DFT results

Calculations on Ag5Mn2F12 (C2/m, No. 12) with r2SCAN+U yield a magnetic polarization J of 0.30 T.

With r²SCAN, we obtain for Cs4PuF10 (I4/m) a magnetic polarization J of 0.068 T and a spin polarization at EF of 100 %.

Calculations on V5Cr (Cmmm) with r²SCAN yield a magnetic polarization J of 0.18 T and a spin polarization at EF of 3 %.

Calculations on Ni5Pt6Sb (Immm, No. 71) with r²SCAN yield a magnetic polarization J of 0.39 T and a spin polarization at EF of -55 %.

With r²SCAN, we obtain for Ba4Mg3Zn2 (C2/m, No. 12) a magnetic polarization J of 0.012 T and a spin polarization at EF of -4 %.

Calculations on CeMgPt (P-62m) with r²SCAN yield a magnetic polarization J of 0.21 T and a spin polarization at EF of 37 %.

Calculations on Mn2P3O10 (P-1, No. 2) with r2SCAN+U yield a magnetic polarization J of 0.46 T.

With r²SCAN, we obtain for Fe2CoPt3 (Cmmm, No. 65) a magnetic polarization J of 1.35 T and a spin polarization at EF of -59 %.

Calculations on MnH2Se2 (C2/m, No. 12) with r2SCAN+rVV10 yield a magnetic polarization J of 0.37 T and a spin polarization at EF of 99 %.

With r²SCAN, we obtain for Cs4(O2)3 (P1) a magnetic polarization J of 0.10 T and a spin polarization at EF of -100 %.

With r²SCAN, we obtain for Na3Mn3TaSe8 (R-3m) a magnetic polarization J of 0.44 T and a spin polarization at EF of 100 %.

Calculations on Sc2MgCo9 (R-3m, No. 166) with r²SCAN yield a magnetic polarization J of 0.99 T and a spin polarization at EF of -60 %.